First-principles data

Compound & Symmetry & Method & ΔEf [eV per atom] \\
\hline
Hf4ZrIr5 & P4/mmm & PET-OMat-S (machine-learned potential) & -0.90 \\